According to HSE06 hybrid DFT, the Al_Zr–H_i complex in monoclinic ZrO2 (charge -1, spin 1/2, about C1 symmetry, nucleus: H with 1 O at 0.97 Å, part of the defect, 2.6 Å from the atom with the most spin) (remark: this charge is never the stable one) has a weakest principal component of the ¹H hyperfine interaction of 0.21 MHz, a median-magnitude eigenvalue of A(¹H) of 0.93 MHz and a largest-magnitude principal value of the ¹H hyperfine tensor of 7.32 MHz.

According to HSE06 hybrid DFT, the Sc_Al–H_i complex in AlN (charge 0, spin 1/2, about Cs symmetry, nucleus: H with 2 Al at 2.01 Å, 1 Sc at 2.03 Å and 3 N at 2.09 to 2.15 Å, part of the defect and with the most spin) (remark: this charge is never the stable one) has a weakest principal component of the ¹H hyperfine interaction of 1086 MHz, a median-magnitude eigenvalue of A(¹H) of 1086 MHz and a largest-magnitude principal value of the ¹H hyperfine tensor of 1093 MHz.

At the HSE06 hybrid DFT level, the La_Zr–H_i complex in ordered Hf0.5Zr0.5O2 (Pc, monoclinic) (polar orthorhombic phase, Hf and Zr in alternate (001) planes, charge +1, spin 1/2, about C1 symmetry, nucleus: H with 1 O at 0.97 Å, 1 Hf at 2.40 Å, 1 Zr at 2.48 Å and 1 La at 2.92 Å, part of the defect, 5.01 Å from the atom with the most spin) (remark: a lower, rearranged state exists) shows a weakest principal component of the ¹H hyperfine interaction of -0.29 MHz, a median-magnitude eigenvalue of A(¹H) of -0.73 MHz and a largest-magnitude principal value of the ¹H hyperfine tensor of 1.05 MHz.

At the HSE06 hybrid DFT level, the H_i–H_i complex in α-quartz GeO2 (P3121, trigonal) (charge +1, spin 1/2, about C1 symmetry, nucleus: H with 1 O at 0.98 Å, part of the defect, 2.81 Å from the atom with the most spin) (remark: this charge is never the stable one) shows a weakest principal component of the ¹H hyperfine interaction of 15.8 MHz, a median-magnitude eigenvalue of A(¹H) of 23.1 MHz and a largest-magnitude principal value of the ¹H hyperfine tensor of 37.8 MHz.

At the HSE06 hybrid DFT level, a defect pair of vanadium replacing Si and a H interstitial defect in 4H-SiC (4H polytype, charge +1, spin 1/2, on the quasi-cubic site of Si, about C1 symmetry, nucleus: H with 1 C at 1.09 Å and 1 V at 1.85 Å, part of the defect, 1.85 Å from the atom with the most spin) shows a weakest principal component of the ¹H hyperfine interaction of -17.9 MHz, a median-magnitude eigenvalue of A(¹H) of 19.8 MHz and a largest-magnitude principal value of the ¹H hyperfine tensor of -20.1 MHz.